hexagonal Pt3Ni in P63/mmc, at a pressure of 8 GPa by SCAN → mean density of states in a window of roughly ±0.2 eV centred on EF 1.075 states/eV per atom, spin polarisation in the vicinity of the Fermi level -29.68 %, max. atomic spin moment ms 0.992 μB
ScTa2Ga4 in I4/mmm, +1.5% biaxial strain in the (001) plane, other dimensions held by PBEsol → mean density of states in a window of roughly ±0.2 eV centred on EF 0.407 states/eV per atom, E(ε) − E(0) 7.447 meV per atom, mean in-plane stress σ∥ (positive = tensile) 4.602 GPa
monoclinic AuNiO2 in C2/c by PBEsol → mean density of states in a window of roughly ±0.2 eV centred on EF 0.437 states/eV per atom, spin polarisation in the vicinity of the Fermi level -12.13 %, max. atomic spin moment ms 0.574 μB
tetragonal Co2MnAl4 in I4mm by PBEsol (remark: not the ground state; doubtful) → mean density of states in a window of roughly ±0.2 eV centred on EF 0.649 states/eV per atom, modulus of rigidity (Hill average) 68.90 GPa, Young's modulus E in the Hill approximation 178.1 GPa, Voigt-Reuss-Hill Poisson ratio ν_VRH 0.293, polycrystalline longitudinal sound velocity 6.676 km s⁻¹, vt (polycrystal) 3.614 km s⁻¹
orthorhombic Ti2VSi3 in Amm2, biaxial ε∥ = +1%, (010) plane by LDA → mean density of states in a window of roughly ±0.2 eV centred on EF 0.624 states/eV per atom, E(ε) − E(0) 1.733 meV per atom, mean in-plane stress σ∥ (positive = tensile) 2.182 GPa
rhombohedral Cu6Sn in R-3m, biaxial ε∥ = +1.5%, (10-10) plane by HSE06 → mean density of states in a window of roughly ±0.2 eV centred on EF 0.223 states/eV per atom
AuAg6 in R-3m, at 5 GPa by WC → mean density of states in a window of roughly ±0.2 eV centred on EF 0.275 states/eV per atom
orthorhombic Hf5Pd in Cmmm by optPBE-vdW → mean density of states in a window of roughly ±0.2 eV centred on EF 1.256 states/eV per atom